[harmonic transition-state theory on RPBE//rev-vdW-DF2] reaction Ru(C6H6)(chd)* → Ru(cyclo[CCHCHCHCHCH])(chd)* + H* on Ru(10-15) precovered with 11.8 H per nm², 1.69 nm² cell, chd: 1,3-cyclohexadiene (remark: may be too fast, as any rise to the separated fragments isn't counted): log10 of the reaction probability per collision from the gas (300 °C, if the layer doesn't block it) = -17.5
[harmonic transition-state theory on RPBE//rev-vdW-DF2] the reaction ScCp3* → ScCp2* + (Cp)* on Al/Sc-terminated Al3Sc(111) precovered with 3.4 C2H5 per nm², 2.03 nm² cell (remark: the layer rearranges into a higher form than its reference, and a lower one may exist; any barrier to entering the layer is left out; only an estimate, as no saddle converged; may be too fast, as any rise to the separated fragments isn't counted): log10 of the reaction probability per collision from the gas (300 °C, if the layer doesn't block it) = -16.5
[harmonic transition-state theory on rev-vdW-DF2] reaction Ir(C2H4)2(Cp)* → Ir(C2H4)(Cp)* + C2H4* on Ir(211) precovered with 4.4 CO per nm², slab area 1.82 × 10⁻¹⁴ cm² per cell (remark: this method missed its lab check on clean surfaces' barriers; the barrier may be far too high, as the path may not begin at the reactant's lowest pose; any barrier to entering the layer is left out): log10 of the reaction probability per collision from the gas (300 °C, if the layer doesn't block it) = 0.0
[harmonic transition-state theory on rev-vdW-DF2] dissociation step *RhCl(CO)2 → *RhCl(CO) + *CO on Si/Rh(211) with 3.7 Si atoms per nm² already on the surface, slab area 1.07 × 10⁻¹⁴ cm² per cell (remark: this method missed its lab check on clean surfaces' barriers; may be too fast, as any rise to the separated fragments isn't counted): log10 of the reaction probability per collision from the gas (300 °C) = 0.0
[harmonic transition-state theory on optB88-vdW//rev-vdW-DF2] reaction SiH2Cl2* → SiH2Cl* + Cl* on Si-terminated TaSi2(10-12) precovered with 7.9 CH3 per nm², slab area 1.53 × 10⁻¹⁴ cm² per cell (remark: the same calculation in rev-vdW-DF2 missed its lab check on clean surfaces' barriers; the layer has a lower arrangement that the search missed; the surface itself rearranges; the layer rearranges into a higher form than its reference, and a lower one may exist; the barrier may be far too high, as the top wasn't joined to the reactant; no saddle, as the path falls straight to the products; further bonds break past the saddle): log10 of the reaction probability per collision from the gas (300 °C, if the layer doesn't block it) = -23.0
[harmonic transition-state theory on RPBE//rev-vdW-DF2] reaction Si3H8* → SiH3SiH2SiH2* + H* on Si-terminated CoSi2(111) precovered with 6.3 CH2CHCH2 per nm², slab area 1.12 × 10⁻¹⁴ cm² per cell (remark: the barrier may be too high, as the path starts above the reactants' lowest state; the surface itself rearranges; the layer rearranges into a higher form than its reference, and a lower one may exist; the search may have missed a lower arrangement of the layer; a lower path may have been missed; only an estimate, as no saddle converged): log10 of the reaction probability per collision from the gas (300 °C, if the layer doesn't block it) = -27.0
[harmonic transition-state theory on r2SCAN+rVV10//rev-vdW-DF2] Cp abstraction from adsorbed AlCpCl2, giving adsorbed AlCl2 and adsorbed Cp, on Al/Ru-terminated RuAl(110) (remark: the same calculation in rev-vdW-DF2 missed its lab check on barriers; the slab's lower magnetic state isn't used): log10 of the reaction probability per collision from the gas (300 °C) = 0.0
[harmonic transition-state theory on r2SCAN+rVV10//rev-vdW-DF2] reaction Ni(EtCp)2* → Ni(EtCp)* + (EtCp)* on Ni/Si-terminated NiSi(111) precovered with 1.3 (EtCp) per nm², slab area 1.54 × 10⁻¹⁴ cm² per cell (remark: the same calculation in rev-vdW-DF2 missed its lab check on clean surfaces' barriers; any barrier to entering the layer is left out; DFT didn't follow the whole path): log10 of the reaction probability per collision from the gas (300 °C, if the layer doesn't block it) = -1.3
[harmonic transition-state theory on RPBE//rev-vdW-DF2] the reaction HCOOH* → CHOH* + O* on Mo(321) precovered with 1.2 C6H6 per nm², 1.67 nm² cell (remark: any barrier to entering the layer is left out): log10 of the reaction probability per collision from the gas (300 °C, if the layer doesn't block it) = -3.7
[harmonic transition-state theory on RPBE//rev-vdW-DF2] reaction AlH3(N(CH3)3)* → AlH3* + N(CH3)3* on Al-terminated γ-TiAl(110) precovered with 8.8 CH3 per nm², slab area 1.37 × 10⁻¹⁴ cm² per cell (remark: the surface itself rearranges; counts from the reactant's rearranged layer; the search may have missed a lower arrangement of the layer; may include a further rebuilding of the surface; the layer is metastable; only an estimate, as no saddle converged; may be too fast, as any rise to the separated fragments isn't counted): log10 of the reaction probability per collision from the gas (300 °C, if the layer doesn't block it) = -5.2
[harmonic transition-state theory on r2SCAN+rVV10//rev-vdW-DF2] the reaction SiH3CH3* → CH3* + SiH3* on Si-terminated tetragonal MoSi2(112) precovered with 4.0 PF3 per nm², 1.24 nm² cell (remark: the same calculation in rev-vdW-DF2 missed its lab check on clean surfaces' barriers; the layer has a lower arrangement that the search missed; counts from the reactant's rearranged layer; the top may be too high, as its layer is in a higher form than the reactant's; the search may have missed a lower arrangement of the layer; only an estimate, as no saddle converged): log10 of the reaction probability per collision from the gas (300 °C, if the layer doesn't block it) = -20.1
[harmonic transition-state theory on RPBE//rev-vdW-DF2] reaction Si3H8* → SiH3SiHSiH3* + H* on Ni-terminated δ-Ni2Si(100) (axes b < a < c) precovered with 13.4 Si per nm², slab area 1.05 × 10⁻¹⁴ cm² per cell: log10 of the reaction probability per collision from the gas (300 °C) = -11.2